Relaxed structures from a DFT study of Te on Sb's site at the Sb core of the 90° Shockley partial in GaSb (F-43m)

They can include metastable forms and reference structures, such as a clean host or a free molecule. Learned potentials proposed many of the starting structures, and made any amorphous part.

The defect in the dipole's cell (Ga288Sb287Te, charge -1), relaxed in r2SCAN:
576
Lattice="21.2393 -21.3152 0.0118 23.7565 21.3152 -0.032 0 0 17.3492" pbc="T T T"
Sb 22.12 -18.208 0.011
Ga 24.594 -17.309 0.013
Sb 24.487 -14.652 0.011
Sb 16.969 -14.644 0.007
Ga 19.478 -13.755 0.013
Ga 26.952 -13.718 0.007
Sb 11.875 -11.112 0.017
Sb 19.44 -11.093 0.012
Sb 26.916 -11.076 0.008
Ga 21.949 -10.21 0.012
Sb 21.975 -7.552 0.016
Sb 29.421 -7.567 0.013
Ga 16.978 -6.651 0.005
Ga 24.479 -6.658 0.017
Ga 31.907 -6.704 0.035
Ga 9.304 -6.624 0.016
Sb 31.955 -4.066 0.028
Sb 9.213 -3.958 0.019
Sb 17.1 -3.989 0.001
Sb 24.596 -4.004 0.019
Ga 4.153 -3.104 0.014
Ga 19.65 -3.113 0.011
Ga 27.095 -3.091 0.016
Sb 19.997 -0.465 0.011
Sb 27.352 -0.449 0.037
Ga 1.246 0.45 0.034
Ga 22.508 0.453 0.003
Sb 30.414 3.039 0.004
Sb 22.849 3.099 0.01
Sb 38.344 3.052 -0.009
Sb 15.513 3.233 0.006
Ga 33.027 3.853 0.037
Ga 17.993 4.049 0.008
Ga 25.377 4.001 0.012
Ga 40.837 4.011 -0.017
Sb 33.086 6.563 0.006
Sb 18.067 6.682 0.007
Sb 25.5 6.661 0.006
Ga 28.023 7.544 0.009
Ga 35.612 7.501 -0.015
Ga 20.551 7.561 0.002
Sb 13.124 10.191 -0.017
Sb 20.577 10.208 0
Sb 28.063 10.208 -0.001
Ga 15.613 11.045 0.018
Ga 23.064 11.105 -0.008
Ga 30.582 11.09 0.006
Sb 23.027 13.76 -0.017
Sb 30.557 13.762 -0.009
Ga 18.059 14.582 -0.022
Ga 25.519 14.654 -0.016
Sb 25.415 17.311 -0.025
Ga 20.408 18.182 -0.026
Ga 34.443 -3.255 0.141
Sb 3.785 -0.448 0.1
Ga 8.6 0.43 0.08
Sb 15.591 13.679 0.052
Ga 14.941 0.673 0.348
Sb 34.884 -0.669 0.543
Ga 12.654 0.664 1.347
Sb 37.542 -0.63 1.899
Sb 13.226 -3.864 2.006
Sb 11.873 3.156 2.029
Ga 13.172 -6.554 2.096
Ga 38.001 -3.227 2.14
Sb 30.997 -0.466 2.114
Ga 42.539 0.47 2.134
Ga 7.029 4.056 2.124
Ga 14.284 4.148 2.139
Sb 36.876 6.555 2.148
Ga 9.415 7.593 2.102
Sb 21.662 17.284 2.138
Ga 24.129 18.192 2.141
Sb 18.387 -18.196 2.171
Ga 20.875 -17.296 2.18
Sb 20.751 -14.643 2.177
Sb 28.188 -14.62 2.158
Ga 15.648 -13.806 2.176
Ga 23.243 -13.756 2.177
Sb 15.646 -11.116 2.171
Sb 23.199 -11.101 2.176
Sb 30.626 -11.096 2.151
Ga 33.127 -10.284 2.164
Ga 10.621 -10.171 2.189
Ga 18.169 -10.215 2.183
Ga 25.687 -10.2 2.18
Sb 33.118 -7.661 2.171
Sb 25.711 -7.55 2.181
Sb 10.634 -7.471 2.179
Sb 18.205 -7.541 2.192
Ga 20.732 -6.663 2.188
Ga 28.202 -6.662 2.176
Sb 5.46 -3.97 2.192
Sb 20.855 -4.001 2.198
Sb 28.297 -4.011 2.176
Ga 23.379 -3.097 2.188
Ga 30.787 -3.122 2.194
Ga 7.966 -3.021 2.231
Ga 15.855 -3.049 2.15
Sb 23.64 -0.443 2.213
Ga 18.895 0.439 2.215
Ga 26.158 0.471 2.19
Sb 4.595 3.101 2.171
Sb 19.145 3.094 2.18
Sb 26.615 3.106 2.183
Ga 36.922 3.841 2.151
Ga 21.641 3.995 2.183
Ga 29.192 3.973 2.178
Sb 29.285 6.645 2.178
Sb 21.763 6.652 2.173
Sb 14.35 6.759 2.171
Ga 31.838 7.488 2.188
Ga 16.848 7.555 2.175
Ga 24.262 7.557 2.173
Sb 16.858 10.186 2.181
Sb 24.306 10.217 2.165
Sb 31.868 10.188 2.17
Ga 19.333 11.086 2.167
Ga 26.811 11.113 2.166
Sb 19.296 13.732 2.159
Sb 26.79 13.776 2.158
Ga 21.77 14.633 2.153
Ga 29.298 14.68 2.162
Sb 23.795 20.852 2.155
Ga 35.592 -6.805 2.253
Sb 35.567 -4.179 2.316
Sb 16.403 -0.433 2.251
Ga 5.091 0.458 2.252
Sb 34.268 2.987 2.256
Sb 7.68 -0.357 2.419
Ga 33.473 0.427 2.491
Sb 12.665 -0.38 3.877
Ga 38.685 0.437 4.147
Ga 12.079 -2.977 4.229
Sb 41.258 -0.464 4.234
Ga 10.669 4.11 4.227
Sb 22.128 -18.205 4.348
Sb 16.968 -14.657 4.339
Sb 24.48 -14.656 4.346
Ga 19.478 -13.765 4.343
Ga 26.957 -13.766 4.341
Sb 19.445 -11.104 4.345
Sb 26.905 -11.121 4.342
Ga 14.39 -10.166 4.329
Ga 21.952 -10.217 4.345
Ga 29.386 -10.249 4.326
Sb 21.986 -7.558 4.348
Sb 29.379 -7.618 4.338
Sb 14.407 -7.471 4.305
Ga 31.876 -6.839 4.333
Ga 24.487 -6.654 4.347
Sb 31.875 -4.226 4.327
Sb 39.218 -4.061 4.329
Sb 24.605 -4 4.35
Ga 4.12 -3.118 4.348
Ga 27.108 -3.098 4.343
Sb 27.367 -0.446 4.346
Ga 29.87 0.431 4.295
Ga 1.256 0.457 4.33
Sb 15.431 3.101 4.285
Sb 38.319 3.081 4.301
Sb 8.203 3.229 4.328
Ga 17.921 3.974 4.342
Ga 25.384 4.011 4.348
Ga 40.837 3.997 4.299
Sb 18.037 6.626 4.34
Sb 10.654 6.738 4.255
Sb 25.51 6.674 4.342
Ga 20.524 7.527 4.339
Ga 35.624 7.496 4.328
Ga 13.127 7.601 4.34
Ga 28.035 7.565 4.339
Sb 13.121 10.223 4.343
Sb 20.562 10.18 4.331
Sb 28.087 10.237 4.333
Ga 23.049 11.089 4.334
Ga 30.612 11.139 4.329
Sb 23.016 13.745 4.323
Sb 30.622 13.829 4.323
Ga 18.058 14.607 4.33
Ga 25.505 14.64 4.323
Sb 25.392 17.295 4.313
Ga 20.417 18.2 4.298
Ga 24.602 -17.305 4.352
Sb 11.879 -11.116 4.351
Ga 16.953 -6.613 4.36
Ga 9.389 -6.503 4.356
Sb 17.041 -3.94 4.374
Sb 9.414 -3.792 4.36
Ga 19.615 -3.091 4.367
Sb 3.764 -0.458 4.353
Ga 15.148 0.428 4.401
Ga 22.48 0.456 4.413
Sb 22.856 3.103 4.355
Sb 30.423 3.056 4.37
Ga 33.05 3.882 4.438
Sb 33.087 6.581 4.39
Ga 15.623 11.031 4.354
Sb 15.61 13.656 4.379
Ga 34.294 -3.293 4.478
Sb 19.947 -0.443 4.456
Ga 8.792 0.663 4.693
Sb 33.796 -0.699 4.946
Ga 11.072 0.653 5.7
Sb 31.197 -0.651 6.304
Sb 37.701 -0.49 6.387
Ga 42.498 0.452 6.42
Sb 11.816 3.143 6.376
Ga 9.426 7.577 6.445
Sb 18.36 -18.208 6.506
Ga 20.856 -17.311 6.514
Sb 20.739 -14.653 6.517
Sb 28.187 -14.611 6.525
Ga 23.234 -13.767 6.517
Ga 15.702 -13.749 6.507
Sb 15.674 -11.077 6.494
Sb 23.19 -11.11 6.517
Sb 30.632 -11.101 6.491
Ga 10.623 -10.173 6.519
Ga 18.195 -10.199 6.511
Ga 25.679 -10.215 6.508
Ga 33.119 -10.247 6.522
Sb 25.699 -7.565 6.516
Sb 33.114 -7.622 6.524
Sb 10.633 -7.476 6.522
Sb 18.23 -7.536 6.509
Ga 35.605 -6.804 6.548
Ga 20.754 -6.658 6.516
Ga 28.192 -6.696 6.507
Ga 13.167 -6.557 6.495
Sb 28.263 -4.053 6.517
Sb 5.433 -4.006 6.507
Sb 20.882 -4.001 6.518
Sb 13.214 -3.866 6.486
Ga 30.754 -3.247 6.481
Ga 37.969 -3.155 6.477
Ga 7.925 -3.05 6.507
Ga 23.411 -3.097 6.525
Sb 23.741 -0.449 6.544
Ga 26.253 0.475 6.536
Sb 4.594 3.114 6.511
Sb 19.117 3.087 6.521
Sb 26.614 3.119 6.523
Ga 14.3 4.007 6.47
Ga 21.629 3.986 6.517
Ga 29.171 3.994 6.515
Ga 37.037 3.974 6.508
Ga 7.039 4.069 6.524
Sb 21.754 6.647 6.512
Sb 36.95 6.647 6.494
Sb 14.327 6.657 6.49
Sb 29.28 6.662 6.514
Ga 16.819 7.513 6.506
Ga 24.258 7.546 6.51
Ga 31.817 7.54 6.527
Sb 16.85 10.15 6.514
Sb 24.301 10.206 6.502
Sb 31.858 10.222 6.507
Ga 19.327 11.06 6.497
Ga 26.807 11.096 6.501
Sb 19.302 13.706 6.484
Sb 26.777 13.758 6.492
Ga 21.768 14.642 6.488
Ga 29.283 14.65 6.487
Sb 21.664 17.299 6.473
Ga 24.134 18.206 6.48
Sb 23.808 20.868 6.466
Sb 35.577 -4.179 6.581
Ga 15.806 -3.008 6.566
Sb 7.339 -0.434 6.614
Ga 18.652 0.448 6.613
Ga 4.861 0.453 6.559
Sb 34.518 3.048 6.593
Sb 16.053 -0.348 6.755
Ga 35.243 0.465 6.799
Sb 11.071 -0.412 8.208
Sb 14.445 -7.518 8.642
Sb 39.217 -4.097 8.623
Ga 11.709 -3.006 8.555
Sb 41.381 -0.468 8.622
Sb 27.554 -0.45 8.638
Ga 30.15 0.43 8.626
Ga 38.881 0.408 8.567
Ga 10.682 4.09 8.564
Sb 10.645 6.718 8.613
Ga 18.062 14.579 8.644
Ga 20.412 18.185 8.641
Sb 22.119 -18.208 8.686
Ga 24.593 -17.309 8.688
Sb 24.487 -14.651 8.686
Sb 16.972 -14.644 8.682
Ga 19.481 -13.753 8.688
Ga 26.953 -13.717 8.681
Sb 11.882 -11.1 8.692
Sb 19.445 -11.089 8.687
Sb 26.919 -11.074 8.68
Ga 14.405 -10.196 8.668
Ga 21.955 -10.204 8.687
Ga 29.41 -10.206 8.658
Sb 29.426 -7.561 8.674
Sb 21.988 -7.544 8.691
Ga 31.916 -6.704 8.684
Ga 9.304 -6.624 8.691
Ga 16.984 -6.646 8.681
Ga 24.496 -6.649 8.688
Sb 31.983 -4.059 8.686
Sb 9.212 -3.958 8.694
Sb 17.105 -3.985 8.678
Sb 24.626 -3.989 8.7
Ga 4.152 -3.103 8.69
Ga 19.657 -3.107 8.69
Ga 27.142 -3.088 8.693
Sb 20.012 -0.46 8.696
Ga 1.239 0.449 8.708
Ga 22.533 0.452 8.698
Sb 38.347 3.048 8.665
Sb 8.265 3.109 8.662
Sb 22.853 3.101 8.689
Sb 30.477 3.081 8.655
Sb 15.51 3.234 8.682
Ga 33.08 3.91 8.71
Ga 25.381 4.004 8.693
Ga 40.839 4.008 8.657
Ga 17.989 4.054 8.686
Sb 33.098 6.603 8.678
Sb 18.063 6.686 8.683
Sb 25.501 6.662 8.683
Ga 28.026 7.54 8.687
Ga 35.63 7.518 8.661
Ga 13.127 7.564 8.656
Ga 20.547 7.566 8.678
Sb 13.122 10.193 8.665
Sb 20.574 10.212 8.673
Sb 28.064 10.205 8.675
Ga 15.62 11.021 8.679
Ga 23.062 11.109 8.668
Ga 30.582 11.092 8.682
Sb 15.603 13.648 8.693
Sb 23.026 13.764 8.659
Sb 30.556 13.763 8.667
Ga 25.518 14.657 8.66
Sb 25.413 17.314 8.651
Ga 34.482 -3.261 8.785
Sb 3.78 -0.447 8.775
Ga 8.6 0.429 8.755
Ga 14.932 0.677 9.027
Sb 35 -0.681 9.185
Ga 12.648 0.666 10.025
Sb 37.579 -0.658 10.606
Sb 13.225 -3.863 10.68
Sb 11.871 3.157 10.704
Sb 18.385 -18.197 10.848
Sb 28.188 -14.618 10.833
Sb 15.654 -11.106 10.846
Sb 30.623 -11.092 10.826
Ga 33.119 -10.276 10.847
Sb 33.119 -7.642 10.839
Ga 28.218 -6.657 10.84
Ga 13.172 -6.552 10.771
Ga 38.027 -3.259 10.812
Ga 30.806 -3.079 10.82
Ga 15.854 -3.047 10.823
Ga 26.324 0.454 10.842
Ga 42.52 0.466 10.808
Sb 4.594 3.102 10.846
Sb 26.645 3.104 10.849
Ga 36.942 3.864 10.825
Ga 7.029 4.057 10.8
Ga 14.281 4.149 10.815
Sb 29.3 6.631 10.846
Sb 36.891 6.572 10.824
Sb 21.761 6.656 10.847
Sb 14.35 6.759 10.848
Ga 9.414 7.594 10.778
Ga 24.262 7.558 10.849
Sb 24.305 10.218 10.84
Sb 31.87 10.192 10.847
Ga 19.332 11.087 10.841
Ga 26.811 11.113 10.841
Sb 19.294 13.733 10.831
Sb 26.789 13.776 10.832
Ga 21.767 14.637 10.828
Ga 29.297 14.679 10.839
Sb 21.656 17.288 10.813
Ga 24.124 18.195 10.816
Sb 23.783 20.854 10.829
Ga 20.873 -17.295 10.855
Sb 20.752 -14.641 10.853
Ga 15.659 -13.794 10.851
Ga 23.245 -13.752 10.852
Sb 23.205 -11.096 10.852
Ga 10.623 -10.168 10.865
Ga 18.178 -10.206 10.858
Ga 25.695 -10.194 10.854
Sb 10.635 -7.47 10.853
Sb 18.215 -7.533 10.867
Sb 25.722 -7.541 10.856
Ga 35.62 -6.872 10.899
Ga 20.744 -6.654 10.862
Sb 35.61 -4.264 10.924
Sb 5.458 -3.97 10.868
Sb 20.873 -3.992 10.872
Sb 28.325 -4.002 10.876
Ga 23.403 -3.087 10.864
Ga 7.964 -3.022 10.906
Sb 16.4 -0.431 10.923
Sb 23.753 -0.441 10.864
Sb 31.168 -0.444 10.898
Ga 18.89 0.444 10.887
Ga 5.088 0.458 10.927
Sb 34.304 3.037 10.919
Sb 19.144 3.099 10.855
Ga 21.641 4 10.857
Ga 29.222 3.951 10.865
Ga 31.845 7.495 10.871
Ga 16.846 7.558 10.852
Sb 16.857 10.188 10.857
Sb 7.678 -0.357 11.093
Ga 33.697 0.45 11.133
Sb 12.661 -0.382 12.552
Ga 12.077 -2.978 12.903
Sb 41.252 -0.464 12.921
Ga 38.678 0.441 12.857
Ga 10.668 4.11 12.903
Sb 10.654 6.739 12.931
Sb 22.129 -18.202 13.023
Ga 24.604 -17.3 13.027
Sb 16.97 -14.656 13.015
Sb 24.485 -14.648 13.021
Ga 19.48 -13.762 13.019
Ga 26.963 -13.754 13.017
Sb 11.882 -11.113 13.026
Sb 19.449 -11.1 13.02
Sb 26.916 -11.104 13.019
Ga 14.392 -10.163 13.004
Ga 21.957 -10.212 13.021
Ga 29.4 -10.229 13.004
Sb 21.995 -7.552 13.023
Sb 29.38 -7.584 13.022
Sb 14.409 -7.468 12.979
Ga 31.89 -6.849 13.025
Ga 16.955 -6.609 13.032
Ga 24.498 -6.646 13.025
Ga 9.388 -6.504 13.031
Te 31.945 -4.144 13.045
Sb 39.219 -4.072 13.017
Sb 24.625 -3.992 13.027
Sb 17.043 -3.937 13.044
Sb 9.412 -3.793 13.034
Ga 4.116 -3.117 13.023
Ga 19.617 -3.087 13.033
Ga 27.127 -3.076 13.04
Sb 3.76 -0.457 13.027
Sb 27.473 -0.439 13.048
Ga 1.25 0.459 13.004
Ga 22.518 0.453 13.047
Sb 15.431 3.099 12.957
Sb 22.865 3.102 13.019
Sb 38.313 3.087 12.985
Sb 8.203 3.229 13.003
Ga 17.918 3.979 13.016
Ga 25.396 4 13.019
Ga 40.834 3.996 12.978
Sb 18.035 6.633 13.018
Sb 25.515 6.665 13.01
Ga 20.524 7.53 13.014
Ga 35.627 7.5 13.004
Ga 13.127 7.602 13.015
Ga 28.042 7.554 13.008
Sb 13.121 10.226 13.019
Sb 20.561 10.183 13.006
Sb 28.089 10.229 13.002
Ga 15.626 11.029 13.036
Ga 23.048 11.09 13.008
Ga 30.613 11.136 13.007
Sb 23.013 13.747 12.998
Sb 30.622 13.827 12.999
Ga 18.062 14.6 13.008
Ga 25.503 14.641 12.997
Sb 25.388 17.296 12.988
Ga 20.414 18.201 12.977
Ga 34.518 -3.24 13.083
Sb 19.971 -0.441 13.106
Ga 15.144 0.427 13.072
Sb 30.442 3.046 13.062
Ga 33.055 3.876 13.117
Sb 33.095 6.578 13.066
Sb 15.612 13.652 13.062
Ga 30.021 0.39 13.152
Sb 34 -0.73 13.435
Ga 8.792 0.663 13.367
Ga 11.071 0.654 14.375
Sb 37.722 -0.499 15.106
Ga 42.5 0.451 15.103
Sb 11.816 3.143 15.05
Ga 14.302 4.005 15.143
Ga 9.427 7.58 15.119
Sb 23.811 20.869 15.144
Sb 18.359 -18.207 15.184
Ga 20.855 -17.309 15.19
Sb 20.741 -14.651 15.192
Sb 28.188 -14.608 15.2
Ga 15.694 -13.756 15.182
Ga 23.237 -13.762 15.193
Sb 15.67 -11.083 15.168
Sb 23.196 -11.104 15.193
Sb 30.632 -11.096 15.169
Ga 10.622 -10.175 15.195
Ga 18.191 -10.203 15.185
Ga 25.686 -10.202 15.186
Ga 33.116 -10.24 15.193
Sb 33.121 -7.607 15.222
Sb 10.633 -7.478 15.196
Sb 18.226 -7.539 15.181
Sb 25.709 -7.549 15.196
Ga 35.616 -6.797 15.237
Ga 20.75 -6.66 15.188
Ga 28.203 -6.667 15.206
Ga 13.167 -6.558 15.169
Sb 5.432 -4.006 15.18
Sb 20.874 -4.003 15.185
Sb 28.303 -4.021 15.199
Sb 13.214 -3.866 15.159
Ga 37.974 -3.158 15.168
Ga 7.925 -3.051 15.181
Ga 23.4 -3.099 15.192
Ga 15.806 -3.008 15.236
Sb 23.726 -0.452 15.198
Sb 31.385 -0.484 15.245
Ga 4.861 0.453 15.231
Ga 26.231 0.467 15.193
Sb 4.595 3.115 15.186
Sb 19.12 3.086 15.189
Sb 26.618 3.111 15.195
Ga 21.632 3.982 15.184
Ga 29.179 3.996 15.202
Ga 37.013 3.962 15.188
Ga 7.04 4.071 15.198
Sb 21.757 6.644 15.182
Sb 36.942 6.636 15.17
Sb 14.329 6.655 15.162
Sb 29.279 6.662 15.188
Ga 16.818 7.52 15.186
Ga 24.262 7.541 15.179
Ga 31.819 7.529 15.205
Sb 16.847 10.161 15.203
Sb 24.302 10.202 15.173
Sb 31.861 10.214 15.184
Ga 19.328 11.059 15.175
Ga 26.808 11.092 15.171
Sb 19.301 13.705 15.166
Sb 26.778 13.755 15.163
Ga 21.766 14.642 15.164
Ga 29.283 14.649 15.161
Sb 21.66 17.3 15.152
Ga 24.132 18.206 15.157
Sb 35.575 -4.175 15.288
Ga 30.747 -3.028 15.265
Sb 7.339 -0.435 15.288
Ga 18.662 0.447 15.268
Sb 34.499 3.009 15.272
Sb 16.06 -0.348 15.42
Ga 35.247 0.422 15.437
Sb 11.072 -0.412 16.882
Ga 11.711 -3.006 17.229
Ga 29.878 0.393 17.226
Ga 10.683 4.09 17.237
Ga 14.398 -10.204 17.341
Ga 29.406 -10.209 17.338
Sb 14.441 -7.524 17.315
Sb 39.21 -4.095 17.316
Sb 41.393 -0.469 17.31
Ga 38.907 0.425 17.252
Sb 8.267 3.109 17.336
Sb 10.646 6.718 17.287
Ga 13.13 7.562 17.324
